We ran r2SCAN on La6AuSi2 [Immm] and found that its mean La Bader volume is 29.2 Å^3, its mean Au Bader volume is 39.6 Å^3 and its mean Si Bader volume is 28.4 Å^3.

We ran r2SCAN on GdMnGe [Pnma] and found that its number of electrons in occupied 4s states per Ge atom is 1.4, its mean energy of the filled germanium 4s states measured from the Fermi level is -8.99 eV, its number of electrons in occupied 4p states per Ge atom is 3.4 and its mean energy of the filled germanium 4p states measured from the Fermi level is -2.70 eV.

We ran r2SCAN+U on BaCoP2O7 [P-1] and found that its mean net atomic charge of Ba from Bader analysis is 1.71 e, its mean net atomic charge of Co from Bader analysis is 1.47 e, its mean net atomic charge of P from Bader analysis is 3.87 e and its mean net atomic charge of O from Bader analysis is -1.56 e.

We ran r2SCAN+rVV10 on C9H14ClNO6 [C2/c] and found that its density of states effective mass for electrons is 8.8 m₀, its effective density of states in the conduction band at 300 K is 6.6e+20 per cm³, its energy separation between the two lowest conduction bands is 0.00 eV, its effective mass (holes) is 15 m₀, its hole DOS mass m_dh is 17 m₀ and its effective density of states in the valence band at 300 K is 1.7e+21 per cm³.

When CaRu2Zn2B [P4/mmm] is calculated with r2SCAN, the V_zz at the B nucleus is 1.89 ×10²¹ V/m², the (V_xx − V_yy)/V_zz at the B site is 0.00, the size of the B NMR quadrupolar coupling C_Q is 1.85 MHz and the frequency of the uppermost B NQR line is 0.926 MHz.

We ran r2SCAN on NbFeGa [Imma] and found that its N(E_F) is 0.54 per eV per atom.

We ran r2SCAN+rVV10 on C6H4AgNO2 [P21/c] and found that its ΔH_f is -0.2 eV per atom.

When Ho2CuGe4O12 [P-1] is calculated with r2SCAN+U, the average spin moment per Cu atom including induced moments is 1 Bohr magnetons.